rev-vdW-DF2 gives the reaction Rh(acac)(cod)* → Rh(acac)* + cod* on Rh(211) precovered with 4.5 Si per nm² (1.78 nm² cell, acac: acetylacetonate, cod: 1,5-cyclooctadiene) (remark: this method missed its lab check on clean surfaces' barriers; the clean surface was searched harder than the layer; DFT didn't follow the whole path; it binds differently on the clean surface) an E_TS(covered) − E_TS(clean), both relative to the gas phase of 0.75 eV.
r2SCAN+rVV10//rev-vdW-DF2 gives the reaction Ru(acac)2(CO)2* → Ru(acac)(CO)2* + acac* on Ru(0001) precovered with 15.7 Zn per nm² (1.59 nm² cell, acac: acetylacetonate) (remark: the same calculation in rev-vdW-DF2 missed its lab check on clean surfaces' barriers; DFT didn't follow the whole path; it binds differently on the clean surface; the clean surface's value is doubtful) an E_TS(covered) − E_TS(clean), both relative to the gas phase of 3.19 eV.
optB88-vdW//rev-vdW-DF2 predicts that IrF6* → IrF5* + F* on Ir(111) already carrying 21.3 × 10¹⁴ B adatoms/cm² (cell cross-section 1.03 nm^2) (remark: the same calculation in rev-vdW-DF2 missed its lab check on clean surfaces' barriers; the surface itself rearranges; the search may have missed a lower arrangement of the layer; it binds differently on the clean surface) has an E_TS(covered) − E_TS(clean), both relative to the gas phase of -2.53 eV.
r2SCAN+rVV10//rev-vdW-DF2 gives H2O2* → OOH* + H* on Cp-precovered Mo(110) (2.3 Cp/nm²) (cell cross-section 1.75 nm^2) (remark: the same calculation in rev-vdW-DF2 missed its lab check on clean surfaces' barriers; only an estimate, as no saddle converged; a reactant or product has no intact minimum; the clean surface's cell may differ in width; the clean surface's value is doubtful) an E_TS(covered) − E_TS(clean), both relative to the gas phase of -0.83 eV.